First-principles data

DFT (r2SCAN) predicts that the neutral V(Cd) defect (site 4 of 4) in monoclinic MgCd4ZnSe6 (Cm, no. 8) (36-atom cell) (remark: doubtful: the moment doesn't fit the electron count, so bands are partly filled on this k-mesh) has a total magnetization of the cell of 1.11 μ_B and a maximum local spin moment of 0.179 μ_B.
PBE+D3(BJ) predicts that the Sb(Te) defect (site 2 of 3) in monoclinic Ga2TeSe (Cm, no. 8) (1 in 9) (remark: doubtful) has a total magnetization of the cell of 0.498 μ_B and a maximum local spin moment of 0.084 μ_B.
DFT-PBE predicts that a neutral Cd vacancy in CdZnSeTe (R3m) (28-atom cell) (remark: doubtful: the moment doesn't fit the electron count, so bands are partly filled on this k-mesh) has a total magnetization of the cell of 0.584 μ_B and a maximum local spin moment of 0.081 μ_B.
SCAN gives the Sr(La) defect in hexagonal lanthana (P-3m1, no. 164) (1 in 12) a total magnetization of the cell of 1 μ_B and a maximum local spin moment of 0.088 μ_B.
DFT-PBE gives the neutral V(C) defect in rhombohedral Sc2CSe (R3m, no. 160) (28-atom cell) a total magnetization of the cell of 2 μ_B and a maximum local spin moment of 0.290 μ_B.
DFT-PBE predicts that the Ta(Hf) defect (site 2 of 2) in monoclinic Hf2GeSiO8 (C2, no. 5) (1 in 4) has a total magnetization of the cell of 1 μ_B.
LAK predicts that a neutral O vacancy in rock-salt BaO (Fm-3m) (32-atom cell) (remark: doubtful: the moment doesn't fit the electron count, so bands are partly filled on this k-mesh) has a total magnetization of the cell of 1.773 μ_B and a maximum local spin moment of 0.045 μ_B.
DFT (LDA) predicts that the neutral Mg(Si) defect in tetragonal Mg2SnSiN4 (I-4, no. 82) (32-atom cell) has a total magnetization of the cell of 2 μ_B and a maximum local spin moment of 0.227 μ_B.
DFT (LDA) gives a neutral Te-on-Bi antisite in a sheet of Bi2Sb2SeTe5 (20-atom cell) (remark: doubtful) a total magnetization of the cell of 0.000 μ_B and a maximum local spin moment of 0.000 μ_B.
DFT (LDA) gives the neutral V(N) defect (site 1 of 2) in β-silicon nitride (28-atom cell) a total magnetization of the cell of 1 μ_B and a maximum local spin moment of 0.047 μ_B.
r2SCAN+D4 predicts that the Sb(Te) defect in trigonal Ga4TeSeS2 (P3m1, no. 156) (1 in 4) (remark: doubtful: the moment doesn't fit the electron count, so bands are partly filled on this k-mesh) has a total magnetization of the cell of 0.556 μ_B and a maximum local spin moment of 0.121 μ_B.
DFT-PBEsol predicts that the Sn(Bi) defect in tetragonal potassium hexafluorobismuthate (P42/mcm, no. 132) (1 in 4) has a total magnetization of the cell of 1 μ_B and a maximum local spin moment of 0.149 μ_B.
DFT-PBE predicts that the Sb(Si) defect in orthorhombic TiSi2O6 (C222, no. 21) (25% Sb) (remark: doubtful) has a total magnetization of the cell of 1 μ_B.
DFT-PBE predicts that the Te(I) defect in hexagonal lithium iodide (1 in 18) has a total magnetization of the cell of 1 μ_B and a maximum local spin moment of 0.327 μ_B.
DFT (r2SCAN) predicts that the Cl(S) defect (site 5 of 5) in monoclinic VSn4S5Se5 (Cm, no. 8) (10% Cl) has a total magnetization of the cell of 3 μ_B and a maximum local spin moment of 1.710 μ_B.
DFT (r2SCAN) gives a neutral Al vacancy (site 1 of 3) in InAl3O6 (Cm) (30-atom cell) a total magnetization of the cell of 3 μ_B and a maximum local spin moment of 0.614 μ_B.
rev-vdW-DF2 gives the neutral V(C) defect in rhombohedral graphite (carbon) (32-atom cell) (remark: doubtful: the moment doesn't fit the electron count, so bands are partly filled on this k-mesh) a total magnetization of the cell of 0.791 μ_B and a maximum local spin moment of 0.126 μ_B.
DFT-PBE predicts that the As(Se) defect (site 4 of 10) in triclinic Cd8Zn3HgS2Se10 (P1, no. 1) (1 in 10) (remark: doubtful) has a total magnetization of the cell of 0.227 μ_B and a maximum local spin moment of 0.046 μ_B.
r2SCAN+D3(BJ)-ATM predicts that the neutral V(In) defect (site 2 of 2) in rhombohedral YSc5In2N8 (R3m, no. 160) (48-atom cell) (remark: doubtful: the moment doesn't fit the electron count, so bands are partly filled on this k-mesh) has a total magnetization of the cell of 1.625 μ_B and a maximum local spin moment of 0.236 μ_B.
DFT (LDA) predicts that P substituting for Se (site 2 of 3) in SnSSe (P3m1) (1 in 12) (remark: doubtful) has a total magnetization of the cell of 0.011 μ_B and a maximum local spin moment of 0.002 μ_B.
LDA+U predicts that the neutral Vac(Ti) defect (site 1 of 3) in monoclinic Ti3VO8 (Pm, no. 6) (24-atom cell) has a total magnetization of the cell of 2 μ_B and a maximum local spin moment of 0.558 μ_B.
PBE+D3(BJ) predicts that B substituting for Si (site 2 of 2) in GeSi3O8 (C2) (1 in 6) has a total magnetization of the cell of 1 μ_B and a maximum local spin moment of 0.246 μ_B.
DFT-PBE gives the neutral V(Nb) defect in rhombohedral Li2TaNbO6 (R3, no. 146) (40-atom cell) a total magnetization of the cell of 5 μ_B and a maximum local spin moment of 0.836 μ_B.
DFT-PBEsol gives the neutral V(Al) defect (6-fold site) in rhombohedral aluminum oxide (R3m, no. 160) (35-atom cell) a total magnetization of the cell of 2.996 μ_B and a maximum local spin moment of 0.417 μ_B.